Simulation summary

r²SCAN+rVV10 predicts that MnHg2Br6 (P-31m) has a maximum local moment m_max of 4.51 Bohr magnetons, a magnetisation μ0M of 0.00 T and an energy gain of the FM state over the most stable alternative spin configuration of -2 meV per magnetic atom. r²SCAN+rVV10 predicts that IrSb16Si15Te48 (P1) (remark: the magnetic order is undecided) has a maximum local moment m_max of 0.15 Bohr magnetons, a magnetisation μ0M of 0.00 T and an energy gain of the FM state over the most stable alternative spin configuration of -3 meV per magnetic atom. HSE06 predicts that SnMnCdO4 (Imma) has a maximum local moment m_max of 4.24 Bohr magnetons, a magnetisation μ0M of 0.00 T and an energy gain of the FM state over the most stable alternative spin configuration of -11 meV per magnetic atom. r2SCAN predicts that Am2MnN3 (Immm) has a maximum local moment m_max of 5.31 Bohr magnetons, a magnetisation μ0M of 1.17 T, an absolute DOS spin polarization at EF of 99 % and an energy gain of the FM state over the most stable alternative spin configuration of -20 meV per magnetic atom. r2SCAN gives MnNi2 (P4/mmm) a maximum local moment m_max of 3.57 Bohr magnetons, a magnetisation μ0M of 0.99 T, an absolute DOS spin polarization at EF of 25 % and an energy gain of the FM state over the most stable alternative spin configuration of -60 meV per magnetic atom. r²SCAN+rVV10 predicts that TcSn7Zn8Cu8Ag8Se32 (C2) (remark: the magnetic order is undecided) has a maximum local moment m_max of 1.84 Bohr magnetons, a magnetisation μ0M of 0.00 T, an absolute DOS spin polarization at EF of 0.00 % and an energy gain of the FM state over the most stable alternative spin configuration of -2 meV per magnetic atom. r²SCAN+U gives PbFe2As2O10H2 (Cc) a maximum local moment m_max of 4.00 Bohr magnetons, a magnetisation μ0M of 0.00 T and an energy gain of the FM state over the most stable alternative spin configuration of -56 meV per magnetic atom. r²SCANh predicts that VSc18Y8N27 (C2/m) (remark: the magnetic order is undecided) has a maximum local moment m_max of 1.54 Bohr magnetons and a magnetisation μ0M of 0.04 T. r2SCAN predicts that AgSi29N40 (P1) has a maximum local moment m_max of 0.22 Bohr magnetons, a magnetisation μ0M of 0.00 T and an energy gain of the FM state over the most stable alternative spin configuration of -6 meV per magnetic atom. PBE0 predicts that MoScO4 (Pbcn) has a maximum local moment m_max of 0.51 Bohr magnetons, a magnetisation μ0M of 0.00 T and an energy gain of the FM state over the most stable alternative spin configuration of -1 meV per magnetic atom. r2SCAN gives Al2Fe3 (Fdd2) a maximum local moment m_max of 2.60 Bohr magnetons, a magnetisation μ0M of 1.34 T, an absolute DOS spin polarization at EF of 60 % and an energy gain of the FM state over the most stable alternative spin configuration of 71 meV per magnetic atom. r2SCAN predicts that Ga2Mn6C (Fm-3m) has a maximum local moment m_max of 3.04 Bohr magnetons, a magnetisation μ0M of 0.00 T, an absolute DOS spin polarization at EF of 0.00 % and an energy gain of the FM state over the most stable alternative spin configuration of -51 meV per magnetic atom. r2SCAN predicts that Fe4Ni5Zn (C2/m) has a maximum local moment m_max of 3.06 Bohr magnetons, a magnetisation μ0M of 1.51 T, an absolute DOS spin polarization at EF of 58 % and an energy gain of the FM state over the most stable alternative spin configuration of 44 meV per magnetic atom. r2SCAN predicts that Sr7AgRu8F48 (P-1) (remark: the magnetic order is undecided) has a maximum local moment m_max of 1.27 Bohr magnetons, a magnetisation μ0M of 0.24 T and an energy gain of the FM state over the most stable alternative spin configuration of 1 meV per magnetic atom. r²SCAN+rVV10 predicts that RbTiSe2 (R-3m) (remark: the magnetic order is undecided) has a maximum local moment m_max of 0.85 Bohr magnetons, a magnetisation μ0M of 0.00 T, an absolute DOS spin polarization at EF of 0.00 % and an energy gain of the FM state over the most stable alternative spin configuration of -1 meV per magnetic atom. r2SCAN predicts that GaZnCr4C2 (P-6m2) (remark: the magnetic order is undecided) has a maximum local moment m_max of 2.00 Bohr magnetons, a magnetisation μ0M of 0.06 T, an absolute DOS spin polarization at EF of 34 % and an energy gain of the FM state over the most stable alternative spin configuration of -82 meV per magnetic atom. r2SCAN gives VFe4Co (P4/mmm) a maximum local moment m_max of 2.96 Bohr magnetons, a magnetisation μ0M of 1.72 T and an absolute DOS spin polarization at EF of 22 %. r2SCAN gives Rh3Cr2 (I4/mmm) a maximum local moment m_max of 2.74 Bohr magnetons, a magnetisation μ0M of 0.00 T, an absolute DOS spin polarization at EF of 0.00 % and an energy gain of the FM state over the most stable alternative spin configuration of -235 meV per magnetic atom. r2SCAN predicts that Hf2Fe3Cu (P63/mmc) has a maximum local moment m_max of 2.37 Bohr magnetons, a magnetisation μ0M of 0.00 T, an absolute DOS spin polarization at EF of 0.00 % and an energy gain of the FM state over the most stable alternative spin configuration of -33 meV per magnetic atom. r2SCAN gives PtY3 (Pnma) a maximum local moment m_max of 0.06 Bohr magnetons, a magnetisation μ0M of 0.06 T, an absolute DOS spin polarization at EF of 15 % and an energy gain of the FM state over the most stable alternative spin configuration of 8 meV per magnetic atom. r2SCAN gives CrW (Cmmm) a maximum local moment m_max of 1.92 Bohr magnetons, a magnetisation μ0M of 0.00 T, an absolute DOS spin polarization at EF of 0.00 % and an energy gain of the FM state over the most stable alternative spin configuration of -158 meV per magnetic atom. r2SCAN gives Ba2VS4 (Pnma) (remark: the magnetic order is undecided) a maximum local moment m_max of 0.86 Bohr magnetons, a magnetisation μ0M of 0.06 T, an absolute DOS spin polarization at EF of 100 % and an energy gain of the FM state over the most stable alternative spin configuration of 4 meV per magnetic atom. r²SCAN+rVV10 predicts that CeMgPd (P-62m) (remark: the magnetic order is undecided) has a maximum local moment m_max of 1.02 Bohr magnetons, a magnetisation μ0M of 0.21 T, an absolute DOS spin polarization at EF of 26 % and an energy gain of the FM state over the most stable alternative spin configuration of 2 meV per magnetic atom. r²SCANh predicts that Mg15MnS16 (Im-3m) (remark: the magnetic order is undecided) has a maximum local moment m_max of 4.45 Bohr magnetons, a magnetisation μ0M of 0.10 T and an energy gain of the FM state over the most stable alternative spin configuration of -1 meV per magnetic atom.